Calculated properties

Task: estimate the PBE0-D3(BJ) result for gaseous [Al(NMe2)3]2.
Answer: shortest Al-N bond length (center to ligand) 1.799 Å, longest Al-N bond length, centre to ligand 1.973 Å, IAO atomic charge at the Al center 1.16 e, Bader charge of the central Al atom 2.47 e and intramolecular distance between the two central atoms 2.794 Å

Q: What does ωB97M-V//ωB97X-D3(BJ) give for the gas-phase dissociative ionization e⁻ + SnF3I → SnF3⁺ + I + 2 e⁻ (remark: not checked against measurements)?
A: The thermodynamic threshold (T = 0 K) is 12.53 eV.

Q: What does r2SCAN (VASP) give for one N atom replacing Si at a (6,2) stacking fault (double Shockley type) on the (0001) plane of SiC (P6₃mc, #186) (4H, Zhdanov sequence running toward the Si face, q = +1, with respect to the same defect at the bulk cubic site on the polar fault's low-energy side) (remark: not checked against measurements; uncertain by about 0.01 eV from the potential step across the fault)?
A: The relative energy of the site in a cubic-stacked layer 0.9 Å from the fault centre towards the anion-terminated face is 0.109 eV, the relative energy of the site with local cubic stacking 1.6 Å from the fault midplane on the cation-face side is 0.175 eV, the relative energy of the site in a cubic-stacked layer 3.5 Å from the fault centre towards the anion-terminated face is 0.051 eV, the relative energy of the site with local cubic stacking 4.1 Å from the fault midplane on the cation-face side is 0.253 eV and the relative energy of the site in a hexagonally stacked layer 13.5 Å from the fault centre towards the anion-terminated face is 0.065 eV.

Task: estimate the rev-vdW-DF2 result for the CHCHCHCHCH adsorbate on the N/Ti-terminated TiN(100) facet (remark: this method missed its lab check).
Answer: formation energy relative to CH₄(g) and H₂(g) 7.02 eV

Task: estimate the transition-state theory on r2SCAN+rVV10 result for H2 adsorbed on amorphous SiO2 with 4.1 OH per nm², carrying the product of O-H* + Ru(C6H6)(chd) → O-Ru(C6H6)(chd·H)* (1.45 nm² slab cell, gas phase at 10 Pa) (remark: not checked against measurements; one patch of a glass that a learned potential made; the precursor's own reaction is doubtful; the reference surface relaxed to a lower form; the slab has a lower form).
Answer: log10 of the equilibrium site occupancy (fraction of sites) by the intact molecule at 250 °C, neglecting reactions -8.2

Task: estimate the TASK on r2SCAN geometries result for 4H-SiC (P63mc) doped with 7.6×10²⁰ cm⁻³ Ge (1.56% of the Si sublattice) (ordered array of neutral impurities on hexagonal (h) sites, 4 nearest-neighbor C, pure host's r2SCAN lattice, local symmetry 3m, spin-orbit coupling neglected) (remark: not checked against measurements; another form is close in energy, and other methods may prefer it).
Answer: host-band free-carrier density normalised to the dopant density 0.00

Task: estimate the r2SCAN+rVV10//rev-vdW-DF2 result for CH3CH2CH2CH3 adsorbed on Ru/Si-terminated CsCl-type RuSi(110) (remark: the same calculation in rev-vdW-DF2 missed its lab check).
Answer: adsorption energy (negative values indicate binding) -0.55 eV and formation energy relative to CH₄(g) and H₂(g) 1.67 eV

Task: estimate the ωB97M-V without VV10//ωB97X-D3(BJ) result for gaseous Cr(CO)5 (name: pentacarbonylchromium) (remark: not checked against measurements).
Answer: mean static electronic polarisability 16.8 Å³

Q: What does hybrid DFT (HSE06) give for polar orthorhombic (Pca21) HfO₂ with Cr on 12.5% of the cation sites and compensating vacancies on 3.12% of the O sites (at zero stress, single quasirandom Hf₂₈Cr₄O₆₂ supercell without domain walls, tensor axes: 1 long axis, 3 along P (P = 0 in fluorite)) (remark: not checked against measurements)?
A: The elastic stiffness constant C11 is 345 GPa, the elastic stiffness constant C22 is 387 GPa, the elastic stiffness constant C33 is 394 GPa, the elastic stiffness constant C23 is 133 GPa, the elastic stiffness constant C13 is 103 GPa and the elastic stiffness constant C12 is 137 GPa.

Q: What does scalar-relativistic r2SCAN give for a free pair of neutral neon and arsenic atoms (different orbitals for different spins, lowest state found)?
A: The difference between the numbers of majority- and minority-spin electrons at 2.8 Å is 3, the difference between the numbers of majority- and minority-spin electrons at 3 Å is 3 and the difference between the numbers of majority- and minority-spin electrons at 3.25 Å is 3.

Q: What does PBEsol on HSE06 geometries give for an oxygen-site vacancy paired with tin substituting for hafnium in m-HfO₂ (charge +1, spin 1/2, on the O site with 3 Hf at a mean 2.08 Å, about C1 symmetry, nucleus: O with 3 Hf at 2.14 to 2.21 Å and 1 Sn at 2.18 Å, 2.18 Å from the atom with the most spin) (remark: this charge is never the stable one)?
A: The ¹⁷O isotropic hyperfine coupling constant is -58.8 MHz, the ¹⁷O anisotropic hfi parameter (A∥ − a)/2 is -13.4 MHz, the nuclear quadrupole coupling constant of ¹⁷O is -2.33 MHz and the net unpaired spin inside the atomic Voronoi polyhedron is 0.094 electrons.

Q: What does hybrid DFT (HSE06) give for a gallium-site vacancy in monoclinic Ga₂O₃ (charge +1, spin 1, on the Ga site with 4 O at a mean 1.84 Å, about C1 symmetry, nucleus: Ga with 6 O at 1.91 to 2.17 Å, 4.48 Å from the atom with the most spin) (remark: a lower, rearranged state exists; the state is in doubt)?
A: The ⁶⁹Ga nuclear quadrupole coupling eQV_zz/h is 25.2 MHz, the asymmetry parameter η is 0.41, the net unpaired spin inside the atomic Voronoi polyhedron is -0.001 electrons, the integrated s spin density inside the atomic PAW sphere is -0.001 electrons, the spin-up minus spin-down p occupation in the atom's PAW sphere is -0.001 electrons and the d contribution to the site's PAW-sphere spin magnetisation is 0.001 electrons.